Sr5Ti4O13 in the Ruddlesden-Popper structure with 1 substitutional Zr on the Ti sublattice per 2-formula-unit cell, σ = 0, SG C2, aristotype RP axes, a ≤ b
functional: PBEsol on r²SCAN+rVV10 geometries
remark: not checked against measurements
mean Born effective charge of Zr along a: 6.53 e
mean Born effective charge of Zr along b: 6.53 e
mean Born effective charge of Zr along c: 6.20 e
mean Born effective charge of O along a: -3.09 e
mean Born effective charge of O along b: -3.09 e
mean Born effective charge of O along c: -2.95 e